Simulation summary

Q: What does r²SCAN+rVV10 give for the reaction InMe3 → InMe2* + Me* (dissociative adsorption) on bare TiN(100) surface (lateral cell area of 1.16 nm²) (remark: a structure isn't fully relaxed)?
A: The Bader charge of the reacting In atom at the transition state is 1.01 e and the Bader charge of the reacting C atom at the transition state is -0.47 e.